Within r2SCAN+rVV10, the band of the rock of CH3 bonded to C (mixed with the rock of CH3 bonded to N; the higher in wavenumber of 2 such; one mode per cell) at the reacting site before the step O-H* + (O)2Hf(NEtMe)2* → (O)3Hf(NEtMe)* + HNEtMe (earlier: Hf(NEtMe)4 binds at O-H and loses NEtMe as HNEtMe, then the grafted group loses NEtMe as HNEtMe to another O-H) on amorphous SiO2 with 4.1 OH per nm² (1.5 nm² cell) (remark: not checked against measurements; one small patch, and a learned potential made the glass) is found to have a surface-normal component of the infrared intensity per cell of 0.1 km/mol.